Simulation summary

the reaction cyclo[CCHCHCHCHCH]* + O* → cyclo[CCCHCHCHCH]* + OH* on Ir(111) was studied in optB88-vdW//rev-vdW-DF2 (remark: the same calculation in rev-vdW-DF2 missed its lab check), where its ΔE‡ from the separately adsorbed reactants equals 1.50 eV.